DFT results

According to r2SCAN+rVV10, the reaction O-H* + InCl3 → O-InCl2* + HCl (first ligand exchange) on α-cristobalite SiO₂(101) slab with 4.9 single Si–OH groups per square nanometer of surface (computational cell spanning 1.63 nm^2) has a vibrational zero-point contribution to the energy barrier from the adsorbed state of -0.10 eV, a zero-point vibrational energy (ZPVE) correction to the transition state energy with respect to the isolated reactants of -0.08 eV, a vibrational zero-point contribution to the adsorption energy ΔE_ads in the pre-reaction complex of 0.02 eV and a ZPE correction to the reaction energy from separated reactants to separated products of -0.11 eV.
According to HSE06 ΔSCF on r2SCAN+rVV10 geometries, a surface Zn atom (bonded to 3 O, and to O of the adsorbate; 1.6 Å below the adsorbate-free surface's top heavy atom) beside intact adsorbed EtOH on InGaZnO₄ (amorphous, bare surface) (surface coverage 0.86 nm⁻²) (remark: its lab check passed, but had no case like this; one small patch, and a learned potential made the glass; its calibration, in a metal, may not carry over) has a Zn 2p3/2 BE (vs. E_vac of the adsorbate-free surface, one-point calibration to experiment) of 1027.64 eV.
According to RPBE//rev-vdW-DF2, cyclo-[C(CH₂CH₃)(SiI₂)CHCHCHCH] on Si-terminated NiSi₂(111) (remark: the same calculation in rev-vdW-DF2 missed its lab check) has an E_f (vs. CH₄(g), SiH₄(g), HI(g), H₂(g)) of 7.25 eV.
At the scalar-relativistic LDA level, an isolated neutral As–Pb atom pair (lowest state found, impact parameter b = 0, vs. Ecm) (remark: not checked against measurements) shows a r_min at 300 eV of 0.941 Å, a r_min at 1000 eV of 0.698 Å and a r_min at 3000 eV of 0.511 Å.